Calculated properties

r²SCAN+rVV10 predicts that the reaction Ge-O + CH3OH → Ge-OCH3 + H-O of one molecule with one Ge-O bond in amorphous phase of GeO2 (pre-reaction complex at a representative 1.74 Å Ge–O bond, attacked Ge coordinated by 4 O, leaving O by 2 Ge at 126° to that bond) (remark: a learned potential made the glass; other bonds change too) has a r(Ge_attacked–O_leaving) of 1.75 Å, a Ge–O distance (attacked atom to the molecule's O) of 3.88 Å, a separation of the migrating hydrogen from the molecule-derived oxygen of 0.97 Å and a leaving O–transferred H separation of 4.12 Å.